Q: What does r2SCAN+rVV10 give for the band of the C-C stretch of CH bonded to two C and Ru (the lower in wavenumber of 2 such; one mode per cell) at the reacting site before the step O-Ru(C5H5)(CO)2* + H2O → O-Ru(OH)(CO)2* + CpH (earlier: RuCpEt(CO)2 binds at O-H and loses Et as C2H6) on α-cristobalite SiO2(101) surface with 4.9 single silanol groups per nm² (lateral cell size 1.6 nm²) (remark: such values missed their lab check in r2SCAN+rVV10)?
A: The harmonic wavenumber is 1130 cm-1 and the harmonic frequency of the deuterated isotopologue (D replacing H) is 1070 cm-1.